Simulation summary

Q: What does HSE06 give for a (110)-oriented AgCuLaY surface in F4̄3m (5.1 Å thick)?
A: The E_vac − EF is 2.9 eV.

Q: What does HSE06 give for neutral antisite zirconium on the barium sublattice (ZrBa) (site 2 of 2) in Ba₃O₉Ti₂Zr in P3̄m1 (calculated in a cell of 30 atoms) (remark: doubtful: the run may have ended in a false, metastable or unconverged electronic or spin state)?
A: The calculated largest eigenvalue gap in the neighborhood of the Fermi level is 3.135 eV, the net magnetic moment of the simulation cell (spin only) is 0.500 μ_B and the largest atomic spin magnetic moment is 0.144 μ_B.